DFT results

At the r²SCAN level, BeAlPTe in R3m, no. 160 shows a net spin moment of 0.0 μB/atom. According to PBE0, Rb4Hf2B7N7F12 in P3, no. 143 has an E_g^PBE0 of 6.42 eV. At the r²SCAN level, LiZnAlS3 in P21, no. 4 shows an enthalpy of formation of -1.3 eV atom⁻¹. According to r²SCAN, K3BaSc4AsSe7 in Cm has a net spin moment of 0.0 μB/atom. According to r²SCAN, Lu2Hf3N6 in C2/m, no. 12 has a bulk modulus B of 191 GPa. At the r2SCAN+rVV10 level, TiNb4Se10 in Pm, no. 6 shows a volume of 27 A^3/atom. According to DD-r2SCANH with spin-orbit coupling, TiWO5 in C2/m, no. 12 has a difference between the lowest direct and fundamental band gaps (E_dir − E_g) in DD-r2SCANH of 0.65 eV. According to r2SCAN+rVV10, HgIn2SnP4 in I-42m, no. 121 has a mass density of 5.52 g/cm3, an energy above the lowest-energy combination of other phases of 22 meV/atom and a cohesive energy of 3.13 eV atom⁻¹. At the r2SCAN+rVV10 level, hexagonal Gd2O3 shows a net spin moment of 0.0 μB/atom. Experiment gives Ca(Er0.5Ta0.5)O3 (alloy, perovskite, P21/c) a static permittivity of 26 (ceramic, microwave frequency). According to r²SCAN, Ca2ErTaO6 in R3, no. 146 has a total (electronic + ionic) dielectric constant of 18. According to r²SCAN, a (11-2) slab of Er2Pt9Ga3 in C2/c, no. 15 has a surface energy per unit area of 1.7 J/m2. According to r2SCAN+rVV10, Ba2ZrO4 in Pnma, no. 62 has an enthalpy of formation of -3.2 eV atom⁻¹. At the r²SCAN level, Ra2BaLaPd4 in Pmm2, no. 25 shows a net spin moment of 0.0 μB/atom. Measurements on GeO2 (tetragonal, P42/mnm) find a bulk modulus of 259 GPa. At the r²SCAN level, GeO2 in I4/m, no. 87 shows a bulk modulus B of 206 GPa. According to HSE06, YMoS3 in P-31m has a calculated direct band gap of 2.16 eV and a calculated band gap in the presence of spin-orbit coupling of 2.15 eV. According to a learned potential, on slabs that it relaxed and DFT didn't, LaPt6 in R-3m, no. 166 (face: (0 0 1)) has a Wulff-averaged surface energy from slabs optimized by a machine learning interatomic potential without DFT relaxation of 1.99 J/m2, an area fraction of the dominant facet family in the Wulff shape (MLIP-relaxed slabs, no DFT relaxation) of 21 %, a flatness of the Wulff construction from slabs optimized with a machine-learned interatomic potential and not with DFT of 1.07, an elongation of the Wulff construction from slabs optimized with a machine learning interatomic potential but not with DFT of 1, an equilibrium morphology sphericity (slabs optimised by ML potential, not by DFT) of 0.96 and an area fraction of {001} facets in the Wulff shape (MLIP-relaxed slabs, no DFT relaxation) of 21 %.